First-principles data

* KO2Rb [Imm2, orthorhombic]: r2SCAN formation enthalpy -1.14 eV atom⁻¹
* LuHf2N2 [R-3m]: PBEsol magnetic moment 0.00 μB/atom
* N2PaTh [R-3m, rhombohedral]: r2SCAN D_calc 12.66 g/cm3, E_hull (compound itself excluded from the hull) -4 meV/atom, cohesive energy of the solid 7.24 eV atom⁻¹, DOS at EF 0.53 per eV per atom
* F6Mn2V [P-31m, trigonal]: HSE06 calculated direct gap Eg^dir 3.47 eV, D_calc 4.00 g/cm3